With SevenNet-l3i5 (machine-learned potential), we obtain for Sr2ZnO3 in Immm a G_Hill of 44.79 GPa, a Hill-averaged Young's modulus of 114.7 GPa, a Poisson's ratio (Voigt–Reuss–Hill average) of 0.281, a longitudinal sound speed in the polycrystalline material of 5.309 km/s, a polycrystalline transverse sound velocity of 2.932 km/s and a Debye temperature Θ_D from the average sound velocity of 391.6 K.